DFT results

## orthorhombic GeAsSe (Pnna), interstitial Ru
r²SCAN+rVV10 results
remark: the guest may have taken a host atom's site
d_NN(Ru–Ge) at q = -2: 2.32 Å